DFT results

Task: estimate the HSE result for rhombohedral Al7P2As5 (R3m, #160) (on the lattice of Ga7P2As5).
Answer: calculated smallest direct gap 3.016 eV

Experimentally, MgSe (zinc blende, F-43m) has a band gap of 4.05 eV (300 K).
Q: What does mBEEF give for MgSe (P42/mnm)?
A: The calculated smallest direct gap is 3.772 eV.